{"compound": "GeIn₂MnO₆", "space_group": "R3", "method": "r2SCAN+U", "mean spins with what they induce (Mn) [μB]": 5}
{"compound": "Ac₃Al₂NiO₉", "space_group": "P3̄m1", "method": "DFT (r2SCAN)", "mean spins with what they induce (Ni) [μB]": 1}
{"compound": "Ra2NiWO6", "space_group": "Fm-3m", "method": "r2SCAN+U", "mean spins with what they induce (Ni) [μB]": 2}
{"compound": "Cl₂FInMn", "space_group": "P4/mmm", "method": "r2SCAN+U", "mean spins with what they induce (Mn) [μB]": 5}